DFT results

MnTcCl6 (space group R3) / r2SCAN+rVV10 / heat of formation: -1.3 eV per atom
Fr2TeAt6 (space group P63mc) / DFT-HSE06 / computed Eg: 1.5 eV
Ra2AcNbO6 (space group I4/m) / DFT-HSE06 / computed smallest direct band-gap energy Eg,dir: 4.64 eV / calculated density: 8.39 g/cm3 / energy relative to competing phases: 16 meV per atom
Heusler Ni2NbGa (space group Fm-3m) / DFT-PBE / compression modulus: 184 GPa